At the r²SCAN + T-matrix and Boltzmann transport level, a Mn dopant on a C site in 3C-CSi (F-43m) (1 × 10²⁰ defects per cm³ in the +1 charge state, 2 unpaired spins each, manganese displaced to an interstitial-like position next to its vacated site, excluding scattering by free carriers) (remark: this method missed its lab check on dopants that give free carriers; the defect's scattering is probably a little low; leaves out scattering by the defect's spin or reorientation; may not be converged in the phonon mesh) shows a 200 K lattice thermal conductivity of 287 W/m-K, a 400 K lattice thermal conductivity of 156 W/m-K and a 600 K lattice thermal conductivity of 112 W/m-K. At the RPBE ΔSCF on r²SCAN+rVV10 geometries level, a Cl atom (in Cl4Mo; bonded to Mo, and to Mo of the surface) of reacted MoCl5 (split into Cl4Mo (on Mo and O) and Cl (on Mo)) on half-monolayer (2×1) phase of O in triply coordinated sites on Mo(110) (coverage 0.89 × 10¹⁴ cm⁻²) (remark: its lab check passed, but had no case like this; other products may be lower) shows a binding energy of the Cl 2p3/2 photoemission line (zero at the Fermi level, calibrated using one measured line) of 198.70 eV. At the HSE level, a Nb dopant on an Al site in AlN (remark: a charge may not be stable) shows a lowest value of q among the stable charge states of -2 e. At the HSE06 ΔSCF on r²SCAN+rVV10 geometries level, a Ti atom (in Cl3Ti; bonded to 3 Cl, and to 2 O of the surface) of the adsorbed product of the step O-H* + TiCl4 → O-TiCl3* + HCl on hydroxylated monoclinic HfO2(-111), with 2.3 terminal OH and 2.3 bridging OH per nm² (coverage 0.76 per nm²) (remark: its lab check passed, but had no case like this; its calibration, in a metal, may not carry over; the product may have lower forms; less sure, as electrons probably drifted into a level that the hole pulls down; less sure for a transition metal in a compound) shows a Ti 2p3/2 BE (vs. E_vac of the adsorbate-free surface, one-point calibration to experiment) of 462.76 eV. At the rev-vdW-DF2 level, the reaction TiCp2* + H* → Ti(Cp)* + CpH* on Si-terminated C54-TiSi2(111) (remark: the saddle is only one stage's, and another may be higher; DFT didn't follow the whole path) shows a transition-state Ti–C bond length for the bond being broken of 2.51 angstrom, a C-H bond length in the transition state (forming bond) of 1.10 angstrom, an absolute value of the transition-state imaginary frequency, frozen slab of 66 cm^-1, a net Bader charge of the adsorbate at the transition state of 0.20 e and a zero-point energy contribution to the forward activation barrier of 0.05 eV. According to r²SCAN+rVV10, the reaction SiHCl3(g) → SiCl3* + H* (dissociative adsorption) at neighbouring atoms of two dimers in one row (bare Si and bare Si) on H-terminated Si(001)-(2×1) except at the reaction site (surface supercell of 2.36 nm²) has a product-state bond length of the newly formed Si–Si bond of 2.33 angstrom and a length of the newly formed H-Si bond in the product of 1.49 angstrom. According to r²SCAN+rVV10//rev-vdW-DF2, CHCHCHCHCHC* → CHCHCCHCHC* + H* on Ni(111) (remark: the same calculation in rev-vdW-DF2 missed its lab check) has a reaction barrier measured from the adsorbed reactant of 0.71 eV. According to RPBE//rev-vdW-DF2, CH2OH* → CHOH* + H* on Ru(10-11) has a reaction barrier measured from the adsorbed reactant of 0.35 eV. At the HSE06 on r²SCAN+rVV10 geometries level, a free-standing (001) slab of tetragonal (P42/nmc) ZrO2 with 6 cation layers (reference cell for hkl: 3.6 × 3.6 × 5.2 Å, adsorbate loading per face: 1 H2O per 26 Å²) (remark: not checked against measurements; the film left that phase as it relaxed, and what it became depends on the search; sensitive to the arrangement of H; the k-mesh can miss a band edge) shows an ionization energy averaged over both surfaces of 7.89 eV, an EA (average of both surfaces) of 2.32 eV and a theoretical band gap (counting any surface states) of 5.57 eV. At the HSE06 (relaxed in HSE06) + transition-state theory with r²SCAN prefactors level, interstitial hydrogen in amorphous indium gallium oxide (In:Ga = 3:1) (simulation cell of 180 atoms, sample ID 2) (remark: a learned potential made the glass; the activation energy is too high, to judge by measurements) shows an activation energy for defect diffusion (charge +1, 100–400 °C) of 1.15 eV and a log D0 (base 10, D0 in cm²/s) from the Arrhenius relation D = D0 exp(-Ea/kT), q = +1, 100 to 400 °C of -1.8. According to ωB97M-V//ωB97X-D3(BJ), gaseous SnCpMe3 (name: (cyclopentadienyl)trimethyltin) has a C 2p character of the excess-electron orbital in the rearranged anion of 42 %, a Sn 5p character of the excess-electron orbital in the rearranged anion of 30 %, a Sn 5s character of the excess-electron orbital in the rearranged anion of 17 % and a spatial extent (rms radius) of the excess-electron orbital in the anion at its rearranged geometry of 2.6 angstrom. At the r²SCAN+rVV10 level, charge-compensated W-doped monoclinic HfO2 (P21/c) with W on 6.25% of the metal sites and metal vacancies on 3.12% of the metal sites (cell and ions relaxed to zero stress, single Hf29W2O64 SQS cell) shows an ECN of W of 5.4, a mean bond length around W of 1.931 angstrom, an ECN of Hf of 6.7, a mean bond length around Hf of 2.123 angstrom, an ECN of O of 3.3 and a mean bond length around O of 2.107 angstrom. According to r²SCAN+rVV10, the polar Pca2₁ phase of ZrO2 with 6.25 cat.% Ce (σ = 0, Zr30Ce2O64 SQS (one configuration), homogeneous P reversal through Pbcm, O anions traversing the metal planes) (remark: not checked against measurements) has a barrier height for polarization switching of 129.2 meV per formula unit, an energy difference between the reversed and initial states at fixed dopant positions of -0.1 meV per formula unit and a spontaneous polarization Ps (half the switched charge along c) of 68.2 μC/cm2. At the CCSD(T)//ωB97X-D3(BJ) level, the oxidative addition Rh(CH2CHCH2)(CO)(g) + SiH2Cl2(g) → RhH(CH2CHCH2)(SiHCl2)(CO)(g) (remark: the same calculation in ωB97M-V missed its lab check on transition metals' reaction enthalpies; the bond is only partly broken in the product) shows a ΔrH(298 K) of -157.7 kJ mol⁻¹. According to r²SCAN, the Σ13 (001) twist grain boundary in fcc Ir has a nearest-neighbor Ir-Ir distance of 2.47 angstrom. According to RPBE on rescaled rev-vdW-DF2 geometries, one Zn atom filling a monovacancy 1.2 Å beneath the Cu(110) surface (remark: the same calculation in rev-vdW-DF2 missed its lab check on pure metals) has a formation energy of substitutional Zn on the Cu site (referenced to the elemental solids) of -0.28 eV and a seg. energy (ref. like site at depth 3.7 Å, negative favors this site) of -0.07 eV. According to DFT-LDA, perovskite-type PbTiO3 (P4mm phase, (001) film, biaxial strain of -1%, a ≤ b in pseudocubic notation) (remark: the same calculation in r2SCAN+rVV10 missed its lab check; functionals give different space groups; the cell is polar, so this may be a frozen ferroelectric's response; r2SCAN+rVV10 missed a lab check of how strain shifts anatase's soft mode) has an ω_soft (E ∥ a) of 63 cm^-1, an ω_soft (E ∥ b) of 63 cm^-1, a soft-mode frequency (E ∥ c) of 136 cm^-1, a relative contribution of the soft mode to the lattice dielectric constant along a of 0.85, a relative contribution of the soft mode to the lattice dielectric constant along b of 0.85 and a soft-mode share of the c-axis lattice permittivity of 0.60. According to r²SCAN+rVV10, the short-circuited TiC(111)/wz-GaN(0001)/TiC(111) heterostructure with each electrode terminated by its C plane (8 cation planes thick, rock-salt TiC strained to fit the film, single domain, at the interface that the polarization points away from) (remark: not checked against measurements; an interface reacted) has an interfacial N–C contact density (N in the film, C in the electrode) of 11.4 per nm², a minimum distance between N in the film and C in the electrode of 1.33 angstrom, a mean contact distance between the film's nitrogen and the electrode's carbon atoms of 1.33 angstrom, an interfacial Ga–C contact density (Ga in the film, C in the electrode) of 34.2 per nm², a minimum distance between Ga in the film and C in the electrode of 2.03 angstrom and a mean contact distance between the film's gallium and the electrode's carbon atoms of 2.04 angstrom. According to PBE0-D3(BJ) on r²SCAN+rVV10 geometries, the reaction Si-CH3 + H2 → Si-H + CH4 of one molecule with one Si-CH3 bond in porous organosilicate glass (SiCOH) with two methyl groups to three Si (modelled as Si27C18O45H54) (at one 1.84 Å bond picked for a low transition state, with the attacked Si bonded to 3 O and 1 C, and the leaving C to 3 H and 1 Si at angles of 109°, 111° and 112° to the bond) (remark: the glass is a bond-switching model) has a theoretical Γ-point band gap of the cell before the molecule is introduced of 7.70 eV, a theoretical Eg (supercell, Γ, pre-reaction complex) of 7.74 eV, a theoretical supercell bandgap at the Γ point in the transition state of 6.16 eV and a theoretical band gap Eg of the simulation cell (Γ point, product) of 7.75 eV. According to r²SCAN+rVV10, Ni(acac)2 adsorbed on α-cristobalite SiO2(101) with 4.9 single silanols per nm² (molecular adsorption, coverage 0.61 nm⁻²) has a min. d(H···O), H-bond with surface O-H as the donor of 1.75 angstrom, a largest C-O bond length change upon adsorption of 0.017 angstrom and a largest Ni-O bond length change upon adsorption of 0.010 angstrom. According to PBEsol on HSE06 geometries, the Zn vacancy neighboring a Ga antisite on the Zn site in GaInO4Zn (P2/m) (Ga and Zn ordered in rows, charge 0, spin 1/2, about Cs symmetry, nucleus: O with 3 In at 2.22 Å, with the most spin) (remark: this charge is never the stable one) has a ¹⁷O Fermi contact term of -19.9 MHz, an anisotropic ¹⁷O hyperfine coupling constant b (A∥ = a + 2b) of -74.3 MHz, a ¹⁷O quadrupolar coupling constant CQ of -6.38 MHz and a Voronoi atomic spin population ρ of 0.515 electrons. According to scalar-relativistic r²SCAN, the V + Te system (two neutral atoms in free space) (energies in the center-of-mass system, collision at zero impact parameter, lowest state found) (remark: not checked against measurements; r2SCAN's free V atom has a configuration that isn't the lowest in CCSD(T)) has a r_min at 1 eV of 1.878 angstrom, a r_min at 3 eV of 1.804 angstrom, a r_min at 10 eV of 1.641 angstrom, a r_min at 30 eV of 1.415 angstrom and a r_min at 100 eV of 1.130 angstrom. At the GGA-PBEsol level, Pca2₁ ZrO2 with 12.5% La on cation sites and compensating vacancies on 3.12% of O sites, dopants filling adjacent cation planes perpendicular to the b axis in turn (uniform switching with interconversion of polar and spacer layers, Zr28La4O62 supercell, no external stress) (remark: the same calculation in r2SCAN+rVV10 missed its lab check; real films switch at far lower fields) shows an Ec,int from the path's maximum slope, forward direction of 6.8 MV/cm and a homogeneous-switching coercive field from the path's steepest slope, backward of 3.7 MV/cm. At the scalar-relativistic r²SCAN level, the Cr + Lu system (two neutral atoms in free space) (lowest-lying state found, taken as positive with the positive pole at Lu) shows a dipole moment with the atoms 0.7 Å apart of -1.92 D, a dipole moment with the atoms 0.8 Å apart of -1.35 D, a dipole moment with the atoms 0.9 Å apart of -0.84 D, a dipole moment with the atoms 1 Å apart of -0.66 D, a dipole moment with the atoms 1.1 Å apart of -0.47 D and a dipole moment with the atoms 1.2 Å apart of -0.52 D.